First-principles data

| Crystal | Space group | Case | Theory | Remark | Result |
|---|---|---|---|---|---|
| ScRhPtIn | - | (100)-oriented film, about 11 Å thick, with cadmium in place of the outermost indium | DFT (PBEsol) | - | work function 4.10 eV |
| double perovskite Ca2FeOsO6 | P21/c | (010) surface, 5.5 Å film | DFT (r2SCAN) | doubtful: the run may have ended in a false, metastable or unconverged electronic or spin state | CBM depth below vacuum 4.34 eV |
| CdZn2S3 | Imm2 | - | vdW-DF3-opt2 | - | computed VBM–CBM gap 1.40 eV |
| BaInSnH | P3m1 | Ge dopant on an In site (Ge_In), site fraction 1/9 | PET-OMat-S (machine-learned potential) | - | substitutional energy 0.43 eV |
| Fe5Ge3 | P6_3/mcm | Al dopant on a Ge site (Al_Ge), site fraction 1/12 | optB86b-vdW | - | density of states N(E) averaged over approximately E_F ± 0.4 eV 0.959 states/eV per atom; spin polarization ratio near the Fermi energy -54.93 %; net μ_spin per cell 33.95 μ_B; largest local magnetic moment (spin contribution) 2.248 μ_B |
| TaAu2Cu | P4/mmm | neutral O interstitial (O_i), 32-atom simulation cell, with respect to the elemental phases | MACE-MPA-0 (machine-learned potential) | - | E_form -2.53 eV |
| Sr2PdGa10(101) | I4/mmm | 8.6 Å thick layer | DFT (PBEsol) | - | computed VBM–CBM gap 0.00 eV |
| ScPdSn | P-62c | neutral Sn vacancy (V_Sn), cell size N_atoms = 36 | HSE03 | - | density of states N(E) averaged over approximately E_F ± 0.4 eV 0.410 states/eV per atom |
| orthorhombic copper germanate | - | Te dopant on a Ge site (Te_Ge), site fraction 1/6 | MS-PBEl | not the ground state | net μ_spin per cell 3.909 μ_B; largest local magnetic moment (spin contribution) 0.665 μ_B |
| CdTiTeO6(11-20) | P312 | 5.2 Å thick layer | hybrid DFT (HSE06) | - | ionization potential 8.65 eV |
| Pb2Sn4SSe5 | P1 | Bi dopant on a Se site (Bi_Se) (site 3 of 5), site fraction 1/10 | DFT-LDA | - | substitutional energy 1.51 eV |
| InGa4PAs4 | R3m | - | hybrid DFT (HSE06) | - | lattice parameter a 4.045 Å; c-axis lattice parameter 49.72 Å; crystal density 5.123 g/cm^3; mean nearest-neighbour (NN) spacing 2.449 Å; separation of the closest pair of atoms 2.371 Å |
| C49 hafnium disilicide | Cmcm | Ga dopant on a Si site (Ga_Si) (next to 6 Hf and 2 Si), with 12.5% gallium | DFT (r2SCAN) | - | density of states N(E) averaged over approximately E_F ± 0.4 eV 0.164 states/eV per atom |
| YbNi2Ge2 | I4/mmm | (100) surface, 4.0 Å film | DFT (r2SCAN) | - | γ_surf 1.38 J/m² |
| SrN6 | Fddd | (010) surface, 8.6 Å film | DFT (PBEsol) | - | CBM depth below vacuum 2.16 eV |
| Y2Cu6Al(11-20) | P-3m1 | 10.7 Å thick layer | DFT (r2SCAN) | - | γ_surf 1.49 J/m² |
| Ta3Nb2W5(110) | P2/m | 9.5 Å thick layer | r2SCAN+SOC | doubtful: it includes the strain energy of another functional's geometry | γ_surf 3.37 J/m² |
| Nb6MoRu | I4/mmm | - | SevenNet-0 (machine-learned potential) | - | lowest optical-branch frequency at the BZ center (negative for an imaginary mode) 66.15 cm-1 |
| MnRh2Ga | Fm-3m | (110) surface, 6.3 Å film | DFT (r2SCAN) | doubtful | spin polarization ratio near the Fermi energy 46.02 % |
| LiScTi2O6 | Pmc2_1 | Zn dopant on a Li site (Zn_Li), site fraction 1/4 | DFT (r2SCAN) | - | net μ_spin per cell 1 μ_B; largest local magnetic moment (spin contribution) 0.144 μ_B |
| MnNiFe6Co6 | Amm2 | - | DFT (PBEsol) | - | magnetization M 2.10 μ_B/atom |
| Cu3VSTe3 | R3m | - | DD-r2SCANH | - | computed VBM–CBM gap 1.25 eV |
| Sr3Al3SiGeNbO14 | P3 | - | DFT (r2SCAN) | doubtful | m_e* 2.55 m0 |
| FeCo3Ga2(110) | P4/mmm | 8.0 Å thick layer | HSE12s | - | computed VBM–CBM gap 0.00 eV |
| Fe12B5Si | Immm | neutral B-on-Fe antisite (B_Fe) (3-fold site), 36-atom simulation cell, with respect to the elemental phases | hybrid DFT (HSE06) | doubtful: it includes the strain energy of another functional's geometry | E_form 1.44 eV |
| Li2Ta3N5 | C2/m | Nb dopant on a Ta site (Nb_Ta) (site 2 of 3), with 16.7% niobium | PBEsol+DMFT | - | largest long-lived d-shell local moment in the paramagnetic state 0.062 μ_B; highest instantaneous on-site magnetic moment of the d electrons 1.565 μ_B |
| ScCuO2 | - | (11-20)-oriented film, about 10 Å thick, with aluminum in place of the outermost scandium | optPBE-vdW | - | CBM depth below vacuum 3.20 eV |
| Ca3TlN | Pm-3m | neutral N vacancy (V_N), cell size N_atoms = 40 | DFT-LDA | - | density of states N(E) averaged over approximately E_F ± 0.4 eV 0.712 states/eV per atom |
| CsCo2S2 | I4/mmm | - | DFT (r2SCAN) | - | density of states N(E) averaged over approximately E_F ± 0.2 eV 0.532 states/eV per atom; spin polarization ratio near the Fermi energy -79.77 %; largest local magnetic moment (spin contribution) 2.215 μ_B |
| CdNiC2O6 | R-3 | Pt dopant on a Ni site (Pt_Ni), site fraction 1/7 | r2SCAN+rVV10 | - | net μ_spin per cell 12 μ_B; largest local magnetic moment (spin contribution) 1.710 μ_B |
| La5IrGa2 | Pbam | neutral La vacancy (next to 1 Ir), 32-atom cell, from the pure elements | PET-MAD-S 1.6 (machine-learned potential) | - | E_form 2.75 eV |
| LaRhAgGa2 | P4/nmm | - | DFT (r2SCAN) | - | lattice parameter a 4.359 Å; c-axis lattice parameter 10.55 Å; crystal density 8.102 g/cm^3; mean nearest-neighbour (NN) spacing 2.699 Å; separation of the closest pair of atoms 2.475 Å |